Computed values

With DFT-r2SCAN, we obtain for Hf$_{4}$NiP (space group P4/mcc) a plasma energy of 2.95 eV, a root-mean-square Fermi velocity of 2.87 ×10⁵ m/s, a product of resistivity and mean free path of 18.1 ×10⁻¹⁶ Ω m², a plasma frequency along the direction where it is lowest of 2.58 eV, a largest principal value of ω$_{p}$ of 3.57 eV and a best-axis ρλ of 13.3 ×10⁻¹⁶ Ω m². With DFT-r2SCAN, we obtain for LaYAl3 (space group Cmcm) an Al–Al nearest-neighbor distance of 2.54 Å, a distance between the nearest yttrium and aluminum atoms of 3.12 Å and a distance between the nearest lanthanum and aluminum atoms of 3.35 Å. With r2SCAN shifted to the HSE06 gap, we obtain for Na$_{3}$Ag$_{3}$As$_{2}$ (space group R$\bar{3}$m) a n$_{∞}$ of 3.45, a high-frequency dielectric constant ε$_{∞}$ of 11.9, a refractive index at 589 nm of 4.37, a long-wavelength refractive-index anisotropy of 0.420, a birefringence at 589 nm of 0.681 and a direct absorption edge (α = 1 μm⁻¹) of 0.99 eV. With r2SCAN+U, we obtain for Y2FeNpO8 (space group Cmmm) a distance to the convex hull of 123 meV per atom, a ρ of 6.05 g/cm3 and a ΔE$_{f}$ with SOC of -3.004 eV per atom. With DFT-r2SCAN, we obtain for KGe3TaO9 (space group P-6c2) an average volume of potassium atoms by Bader partitioning of 22.1 Å^3, an average volume of germanium atoms by Bader partitioning of 7.9 Å^3, an average volume of tantalum atoms by Bader partitioning of 8.9 Å^3 and an average volume of oxygen atoms by Bader partitioning of 16.9 Å^3. With DFT-r2SCAN, we obtain for ScSbSe (space group P4/nmm) a number of 3d electrons per scandium atom in filled states of 1.8, a band center ε_3d − E$_{F}$ of occupied Sc states of -3.18 eV, a number of 5s electrons per antimony atom in filled states of 1.7, a band center ε_5s − E$_{F}$ of occupied Sb states of -9.42 eV, a number of 5p electrons per antimony atom in filled states of 3.3 and a band center ε_5p − E$_{F}$ of occupied Sb states of -3.14 eV. With DFT-r2SCAN, we obtain for Cs$_{2}$Sr$_{2}$PuO$_{6}$ (space group C2/m) a CBM effective mass of 16.00 m_0. With r2SCAN+rVV10, we obtain for Ba$_{6}$PtP (space group C2/m) (remark: metallic, and in good metals electrons carry most of the heat) a K/G of 1.64, a longitudinal speed of sound of 2.30 km/s, a sound velocity v$_{T}$ (shear mode) of 1.34 km/s, a mean sound velocity v$_{m}$ of 1.48 km/s, a Debye characteristic temperature of 118 K and a minimal lattice thermal conductivity (k$_{min}$) of 0.20 W/(m·K).